DFT results

ThMn12-type TiBe$_{12}$, geometry optimized at the r²SCAN level / LAK + Boltzmann transport with a constant mean free path (remark: not checked against measurements) / transverse orbital magnetoresistance Δρ/ρ (averaged over three axes, with field times mean free path at 100 T nm): 1.4 % / transverse orbital magnetoresistance Δρ/ρ (averaged over three axes, with field times mean free path at 1000 T nm): 43 % / longitudinal orbital magnetoresistance Δρ/ρ (averaged over three axes, with field times mean free path at 100 T nm): 0.98 % / longitudinal orbital magnetoresistance Δρ/ρ (averaged over three axes, with field times mean free path at 1000 T nm): 28 %
amorphous indium gallium zinc oxide with an atomic ratio of In:Ga:Zn = 4:2:3, Ga atom (bonded to 5 O at 1.90 to 2.01 Å), pristine, quenched model 1 / LAK on r2SCAN geometries (remark: such values missed their lab check; a learned potential made the glass) / quadrupole coupling C_Q of ⁷¹Ga: 21.9 MHz
polar orthorhombic (Pca21) ZrO2 with Al on 3.12% of the cation sites and Ta on 3.12% of the cation sites, stress-free, one quasi-random Zr30AlTaO64 cell, single domain, axis 1 the long one and 3 along the polarization as counted from fluorite / r2SCAN+rVV10 (remark: not checked against measurements) / elastic constant C44: 84 GPa / elastic constant C55: 84 GPa / elastic constant C66: 119 GPa
the gas-phase reaction P(OMe)3 → PH(OMe)2 + HCHO / transition-state theory on r2SCAN-D4//PBE0-D3(BJ) (remark: not checked against measurements) / log10 of the high-pressure rate constant in s⁻¹ (200 °C): -14.8 / log10 of the high-pressure rate constant in s⁻¹ (300 °C): -10.0 / log10 of the high-pressure rate constant in s⁻¹ (400 °C): -6.6